DFT results

trigonal Zr3Se4Te2 [P3m1, No. 156] / rVV10 / lattice constant a 3.880 Å / lattice constant c 19.21 Å
tetragonal HfZrN2(1 1 0) surface [P4/mmm, No. 123], film thickness 9.1 Å / DFT (LDA) / density of states within about 0.2 eV of the Fermi level 0.377 states/eV per atom